Calculated properties

With LAK on r2SCAN geometries, we obtain for a Zn atom (bonded to 4 O; 2.38 Å from the defect) at an O vacancy holding two H (charge +2; as one H on metal and a hydroxyl; the missing O was bonded to 1 In and 2 Ga; nearest metals Ga at 1.7 Å, In at 2.2 Å, Ga at 2.5 Å, Zn at 3.0 Å and Ga at 3.5 Å) in amorphous InGaZnO$_{4}$ with a low mass density of 5.53 g cm⁻³ (remark: such values missed their lab check; a learned potential made the glass) a ⁶⁷Zn quadrupolar coupling constant C_Q of 30.2 MHz.